## OH-terminated amorphous Al₂O₃ (7.2 OH nm⁻²), (dimethylamino)dimethyl(3,3,3-trifluoropropyl)silane adsorbed, 1.11 nm² surface unit cell
transition-state theory on rev-vdW-DF2//r2SCAN+rVV10 results
remark: not checked against measurements; one patch of a glass that a learned potential made; the slab has a lower form
Arrhenius activation energy of molecular desorption (250 °C): 1.07 eV
log10 of the rate constant of molecular desorption in s⁻¹ (150 °C): 8.3
log10 of the rate constant of molecular desorption in s⁻¹ (250 °C): 10.7
log10 of the rate constant of molecular desorption in s⁻¹ (350 °C): 12.4

## bare Ru(0001), bis(acetylacetonato)dicarbonylruthenium adsorbed on a full inhibitor layer of (dimethylamino)trimethylsilane (bound by SiMe3(NMe2) → SiC5H14N* + ½ H2; 1.9 per nm²), 1.57 nm² cell
transition-state theory on rev-vdW-DF2//r2SCAN+rVV10 results
remark: not checked against measurements; the inhibitors move aside, over an unknown barrier; with estimated vibrations
Arrhenius activation energy of molecular desorption (250 °C): 0.94 eV
log10 of the rate constant of molecular desorption in s⁻¹ (150 °C): 9.2
log10 of the rate constant of molecular desorption in s⁻¹ (250 °C): 11.3
log10 of the rate constant of molecular desorption in s⁻¹ (350 °C): 12.8

## OH-terminated amorphous SiO₂ (4.1 OH nm⁻²), tricarbonyl(cycloheptatriene)molybdenum adsorbed on a full inhibitor layer of trimethoxy(propyl)silane (bound by Si(nPr)(OMe)3 + H* → SiC5H13O2* + CH4O; 2.8 per nm²), less one molecule per cell,, 1.45 nm² surface unit cell
transition-state theory on r2SCAN+rVV10 results
remark: not checked against measurements; one patch of a glass that a learned potential made; the slab has a lower form; with estimated vibrations
Arrhenius activation energy of molecular desorption (250 °C): 0.84 eV
log10 of the prefactor of molecular desorption in s⁻¹ (250 °C): 17.9
log10 of the rate constant of molecular desorption in s⁻¹ (150 °C): 7.9
log10 of the rate constant of molecular desorption in s⁻¹ (250 °C): 9.9
log10 of the rate constant of molecular desorption in s⁻¹ (350 °C): 11.2

## bare tungsten(110), (cyclopentadienyl)trimethoxohafnium adsorbed on a full inhibitor layer of acetylacetone (enol) (bound by Hacac → C5H7O2* + ½ H2; 2.7 per nm²), less one molecule per cell,, 1.48 nm² surface unit cell
transition-state theory on rev-vdW-DF2//r2SCAN+rVV10 results
remark: not checked against measurements; with estimated vibrations
Arrhenius activation energy of molecular desorption (250 °C): 2.02 eV
log10 of the rate constant of molecular desorption in s⁻¹ (150 °C): 0.3
log10 of the rate constant of molecular desorption in s⁻¹ (250 °C): 4.9
log10 of the rate constant of molecular desorption in s⁻¹ (350 °C): 8.0

## amorphous HfO2 with 6.7 OH per nm², HfI4 adsorbed on a full inhibitor layer of (dimethylamino)trimethylsilane (bound by SiMe3(NMe2) + H* → SiC3H9* + C2H7N; 2.5 per nm²), less one molecule per cell,, 1.19 nm² cell
transition-state theory on rev-vdW-DF2//r2SCAN+rVV10 results
remark: not checked against measurements; it binds more strongly between the inhibitors; one patch of a glass that a learned potential made; with estimated vibrations
Arrhenius activation energy of molecular desorption (250 °C): 0.89 eV
log10 of the rate constant of molecular desorption in s⁻¹ (150 °C): 8.6
log10 of the rate constant of molecular desorption in s⁻¹ (250 °C): 10.7
log10 of the rate constant of molecular desorption in s⁻¹ (350 °C): 12.0

## amorphous Si₃N₄ with 4.3×10¹⁴ cm⁻² NH₂ and 4.3×10¹⁴ cm⁻² NH, RuO4 adsorbed on a full inhibitor layer of butylamine (bound by BuNH2 → C4H11N*; 1.7 per nm²), less one molecule per cell,, 1.16 nm² surface unit cell
transition-state theory on HSE06-D3(BJ)//r2SCAN+rVV10 results
remark: not checked against measurements; a better pose may have been missed; one patch of a glass that a learned potential made; the adsorbed precursor is ionized, so this holds only at about one per cell; the slab has a lower form; with estimated vibrations
Arrhenius activation energy of molecular desorption (250 °C): 0.68 eV
log10 of the rate constant of molecular desorption in s⁻¹ (150 °C): 7.3
log10 of the rate constant of molecular desorption in s⁻¹ (250 °C): 8.8
log10 of the rate constant of molecular desorption in s⁻¹ (350 °C): 9.9

## bare TiN(100), bis(ethylcyclopentadienyl)ruthenium adsorbed on a full inhibitor layer of trimethoxy(propyl)silane (bound by Si(nPr)(OMe)3 → SiC5H13O2* + CH3O*; 1.7 per nm²), less one molecule per cell,, 1.78 nm² cell
transition-state theory on rev-vdW-DF2//r2SCAN+rVV10 results
remark: not checked against measurements; its electronic state is in doubt; with estimated vibrations
Arrhenius activation energy of molecular desorption (250 °C): 0.72 eV
log10 of the rate constant of molecular desorption in s⁻¹ (150 °C): 9.7
log10 of the rate constant of molecular desorption in s⁻¹ (250 °C): 11.3
log10 of the rate constant of molecular desorption in s⁻¹ (350 °C): 12.4

## bare molybdenum(110), MoO2Cl2 adsorbed on a full inhibitor layer of 1,2,4-triazole (bound by triazole → C2H3N3*; 2.6 per nm²), 1.54 nm² surface unit cell
transition-state theory on r2SCAN+rVV10 results
remark: not checked against measurements; with estimated vibrations
Arrhenius activation energy of molecular desorption (400 °C): 2.70 eV
log10 of the prefactor of molecular desorption in s⁻¹ (400 °C): 18.2
log10 of the rate constant of molecular desorption in s⁻¹ (250 °C): -7.9
log10 of the rate constant of molecular desorption in s⁻¹ (400 °C): -2.1
log10 of the rate constant of molecular desorption in s⁻¹ (550 °C): 1.6

## bare copper(111), RuO4 adsorbed on a full inhibitor layer of pyrrole (bound by pyrrole → C4H4N* + ½ H2; 4.0 per nm²), 1.48 nm² surface unit cell
transition-state theory on rev-vdW-DF2//r2SCAN+rVV10 results
remark: not checked against measurements; with estimated vibrations
Arrhenius activation energy of molecular desorption (250 °C): 2.29 eV
log10 of the rate constant of molecular desorption in s⁻¹ (150 °C): -10.3
log10 of the rate constant of molecular desorption in s⁻¹ (250 °C): -5.1
log10 of the rate constant of molecular desorption in s⁻¹ (350 °C): -1.5